{"formula": "Sr2Al3Sn", "sg": "R-3m", "case": "Na substituting for Sr, 1 in 8", "xc": "r2SCAN+D3(BJ)", "remark": "doubtful: it includes the strain energy of another functional's geometry", "substitution energy [eV]": 1.0}
{"formula": "triclinic ordered Ge2.5Si2.5C", "sg": "P1", "xc": "HSE06", "average DOS within approximately ±0.4 eV of the Fermi level [states/eV per atom]": 0.065}
{"formula": "tetragonal Mn2Rb3Br7 (001)", "sg": "I4/mmm", "case": "film thickness 13.6 Å", "xc": "HSE06", "remark": "not the ground state", "calculated band-gap energy [eV]": 3.2}
{"formula": "Cu2VS4", "sg": "P-42m", "xc": "LDA", "volume [A^3/atom]": 19}
{"formula": "tetragonal Ga3ZnAg4La2", "sg": "P-4m2", "case": "neutral Zn_Ag (site 2 of 3), 30-atom host supercell", "xc": "HSE06", "average DOS within approximately ±0.4 eV of the Fermi level [states/eV per atom]": 0.510}
{"formula": "trigonal Hf2TiC2N", "sg": "P3m1", "case": "Se_C (next to 3 Hf and 3 Ti), substitution level 1/8", "xc": "r2SCAN", "lattice parameter a [Å]": 3.258, "unit-cell parameter c [Å]": 7.889, "average nearest-neighbor distance at the 6-coordinate dopant site [Å]": 2.484, "volume change per atom [%]": 5.158}
{"formula": "Cd5SSe4", "sg": "I-4", "case": "(100) surface, 4.8 Å film", "xc": "vdW-DF2", "electron affinity [eV]": 4.5}
{"formula": "orthorhombic IrCoTi", "sg": "Imma", "xc": "r2SCAN", "calculated density [g/cm^3]": 12.00, "mean nearest-neighbour (NN) spacing [Å]": 2.525, "lattice parameter a [Å]": 4.705, "unit-cell edge length b [Å]": 5.139, "unit-cell parameter c [Å]": 6.845, "average nearest-neighbor distance around Co (CN = 6) [Å]": 2.412}
{"formula": "monoclinic ZrHf3S4Te4", "sg": "Pm", "case": "2D slab, 2-layer-thick film", "xc": "rev-vdW-DF2", "remark": "doubtful", "workfunction [eV]": 5.1}
{"formula": "hexagonal Al3Zn4 (0001)", "sg": "P63/m", "case": "film thickness 4.6 Å", "xc": "r2SCAN", "workfunction [eV]": 4.3}
{"formula": "cubic AuRuNb6", "sg": "Pm-3", "case": "Li_Au, substitution level 1/4", "xc": "PBEsol", "substitution energy [eV]": 2.0}
{"formula": "MgAl2SnO6", "sg": "R3", "xc": "r2SCAN", "calculated density [g/cm^3]": 5.016, "mean nearest-neighbour (NN) spacing [Å]": 1.902, "lattice parameter a [Å]": 5.010, "unit-cell parameter c [Å]": 13.39, "average nearest-neighbor distance around Al (CN = 6) [Å]": 1.938}
{"formula": "tetragonal VGdO4", "sg": "I41/amd", "case": "Si_O, substitution level 1/24", "xc": "PBEsol", "total spin moment m_s of the cell [Bohr magnetons]": 43.97, "largest atomic spin magnetic moment [Bohr magnetons]": 6.882}
{"formula": "YIrGe", "sg": "Pnma", "case": "(010) surface, 6.4 Å film", "xc": "rev-vdW-DF2", "average DOS within approximately ±0.2 eV of the Fermi level [states/eV per atom]": 0.624}
{"formula": "tetragonal ordered InAs0.875Sb0.125", "sg": "P-4m2", "case": "neutral Sb_As (site 3 of 3), 32-atom simulation cell, with respect to the elemental phases", "xc": "r2SCAN", "defect formation energy [eV]": 0.4}
{"formula": "AuSn5P4", "sg": "I4/mmm", "case": "(110) surface, 11.1 Å film", "xc": "r2SCAN+SOC", "workfunction [eV]": 4.5}
{"formula": "W4Mo3", "sg": "C2/m", "case": "(001) surface, 15.6 Å film", "xc": "r2SCAN+SOC", "average DOS within approximately ±0.2 eV of the Fermi level [states/eV per atom]": 0.629}
{"formula": "cubic perovskite ZrBaO3", "case": "Mg_Ba, substitution level 1/8", "xc": "LDA", "remark": "doubtful: it includes the strain energy of another functional's geometry", "substitution energy [eV]": 2.5}
{"formula": "cubic CaRa2SeO6 (110)", "sg": "Fm-3m", "case": "film thickness 11.7 Å", "xc": "HSE06", "calculated smallest valence-to-conduction band gap at the same k-point [eV]": 3.092}
{"formula": "monoclinic TaCsSBr4", "sg": "C2", "xc": "PBEsol", "lowest optical phonon frequency at Γ (imaginary shown as negative) [1/cm]": 36.26, "mean high-frequency relative permittivity": 4.377, "orientationally averaged refractive index in the long-wavelength limit": 2.092}
{"formula": "triclinic Sn2VTiSe8", "sg": "P1", "case": "I_Se (site 6 of 8), substitution level 1/16", "xc": "rVV10", "substitution energy [eV]": -0.8}
{"formula": "monoclinic LaKSiSe4", "sg": "P21", "case": "neutral Se_Si, 28-atom host supercell", "xc": "HSE06", "calculated widest DOS gap near the Fermi level E_F [eV]": 1.803, "calculated energy of the lowest unoccupied state relative to the highest occupied state [eV]": 1.803}
{"formula": "BiSnSbTe4", "case": "2D slab", "xc": "PBEsol", "ionization potential (IP) [eV]": 5.0}
{"formula": "tetragonal InRh2La2", "sg": "P4/mbm", "case": "Y_La, substitution level 1/12", "xc": "r2SCAN+SOC", "average DOS within approximately ±0.4 eV of the Fermi level [states/eV per atom]": 0.604}